{"formula": "Ir Σ11(113) with H_i at GB site 1", "xc": "r²SCAN", "segregation energy normalized by the number of defects [eV]": -0.416, "grain boundary energy (GBE) [J m-2]": 0.0539, "excess volume per unit area [Å]": 0.268, "area-specific resistance (ASR) [fΩ m²]": 0.329}
{"formula": "Ru (10-15) GB with one vacancy at the open site and one at the compressed site", "xc": "PET-MAD (a learned potential)", "segregation energy normalized by the number of defects [eV]": -1.43, "grain boundary energy (GBE) [J m-2]": 2.43, "excess volume per unit area [Å]": 0.510}